monoclinic Ni4Zr4GeSi3 (Pm) was studied in MACE-MPA-0 (machine-learned potential), where its shear modulus (Hill average) equals 81.29 GPa and its Young's modulus (Hill average) equals 207.3 GPa.
Within rev-vdW-DF2, hexagonal MoTaSe2Te2 (P-6m2) (-1.2% [1-100] uniaxial strain) is found to have a lattice constant a of 3.456 Å, a lattice constant c of 13.50 Å, a density of 8.143 g/cm³, a mean distance to the nearest neighbour of 2.661 Å, a shortest distance from Mo to its first shell of neighbours of 2.718 Å and a longest distance from Mo to its first shell of neighbours of 2.726 Å.
Cd8S3Se5 (P2/m) was studied in PET-OMAD-S (machine-learned potential) (remark: without LO-TO splitting), where its highest zone-center phonon frequency equals 214 cm-1.
Within DFT-PBE, orthorhombic TaBiCa2O6 (Pmm2) is found to have a mean electron effective mass of 2.46 m_e.
hexagonal Nb2TaCN2 (P-6m2) (+4.5% (0001) biaxial strain) was studied in DFT-PBE, where its density of states within about 0.2 eV of the Fermi level equals 0.452 states/eV per atom.
Within DFT-PBEsol, hexagonal CrWTaN3 (P-6) is found to have a net magnetic moment of 0.3 μB/atom.
cubic TiBiO3 (Pm-3m) (at 4 GPa) was studied in DFT-PBEsol, where its lattice constant a equals 3.893 Å, its density equals 8.582 g/cm³, its mean distance to the nearest neighbour equals 2.108 Å, its shortest distance from O to its first shell of neighbours equals 1.946 Å, its longest distance from O to its first shell of neighbours equals 1.946 Å and its change in volume equals -1.952 %.
Within DFT-PBEsol, rhombohedral AlInSc2N4 (R3m) (+0.5% (0001) biaxial strain) is found to have a hole mass (harmonic mean over directions) of 0.605 m_e, an energy relative to the unstrained cell of 0.743 meV/atom and a mean in-plane stress, positive in tension of 2.417 GPa.